Computed values

r2SCAN shifted to the HSE06 gap run on Eu6Mg7H26 in C2/m finished: refractive index at 589 nm (at 10° from c) = 2.48, refractive index at 589 nm (along b) = 2.51, refractive index at 589 nm (at 27° from a) = 2.54
r2SCAN shifted to the HSE06 gap run on monoclinic Sm4N2S3 in No. 12 finished: refractive index at 589 nm (at 51° from c) = 2.56, refractive index at 589 nm (at 12° from a) = 2.60, refractive index at 589 nm (along b) = 2.62
r2SCAN+rVV10 shifted to the HSE06 gap run on Tl2Ac2US6 in C2/m finished: refractive index at 589 nm (nearly perpendicular to the ab plane) = 2.28, refractive index at 589 nm (at 5° from a) = 2.33, refractive index at 589 nm (along b) = 2.37
r2SCAN shifted to the HSE06 gap run on orthorhombic ZnSnN2 in No. 33 finished: refractive index at 589 nm (along a) = 2.59, refractive index at 589 nm (along b) = 2.57, refractive index at 589 nm (along c) = 2.65